DFT results

- cubic boron monoarsenide (F-43m), Sr_B defect: DFT-r2SCAN d_min(Sr–As), q = +1 2.51 angstrom, magnitude of the Sr displacement from its lattice site for defect charge +1 0.94 angstrom, d_min(Sr–As), q = 0 2.53 angstrom, magnitude of the Sr displacement from its lattice site for defect charge 0 0.94 angstrom, d_min(Sr–As), q = -1 2.60 angstrom, magnitude of the Sr displacement from its lattice site for defect charge -1 0.94 angstrom